Hf2ZrNbS8 in Pm, neutral S vacancy (site 5 of 8), 24-atom cell
functional: DFT-LDA
density of states within about 0.4 eV of the Fermi level: 0.491 states/eV per atom

O7 V2 Y2 in Fd3̄m, No. 227, vanadium-site Pd, 1 out of 8
functional: GGA-PBEsol
density of states within about 0.4 eV of the Fermi level: 0.419 states/eV per atom
spin polarisation near the Fermi level: 73.40 %
net spin moment of the cell: 6.267 μB
largest spin moment on one atom: 0.822 μB